LaTiSn [P4/nmm] by r²SCAN -> magnitude of CQ(Ti) 5.93 MHz, highest Ti NQR frequency 1.26 MHz, zz component of the Sn electric-field-gradient tensor in its principal axis system 1.96 ×10²¹ V/m², electric field gradient asymmetry η at the tin nucleus 0.00